compound	case	method	remark	Co-C distance at the transition state (a bond that the reaction breaks) [Å]	lower bound on the transition state's imaginary frequency [cm-1]
bare Cu(100)	reaction CoCp(CO)2 → Co(C5H5)(CO)* + CO* (dissociative adsorption), 1.01 nm² cell	r2SCAN+rVV10	a structure isn't fully relaxed	2.32	206